crystal, system, theory, remark, adsorption energy before reaction (negative if bound) [eV]
α-cristobalite SiO2(101) terminated by 4.9 non-geminal single silanol groups per nm², "reaction O-W(NtBu)2(NMe2)* + OH → O-W(NtBu)2(OH)* + NMe2 (ligand's substitution by a radical; following O-H* + W(NtBu)2(NMe2)2 → O-W(NtBu)2(NMe2)* + HNMe2; the grafted W is bonded to one O of the surface), A = 1.63 nm² per surface cell", HSE06-D3(BJ)//r2SCAN+rVV10, not checked against measurements; the surface has already gained unpaired spins, -1.66